Simulation summary

monoclinic BiTlO2 [P2_1/m, monoclinic]; DD-r²SCANH with spin-orbit coupling; calculated bandgap 2.38 eV
orthorhombic HfPb2O6 [Pbcn, orthorhombic]; HSE06+D3; ΔE_f -1.74 eV atom⁻¹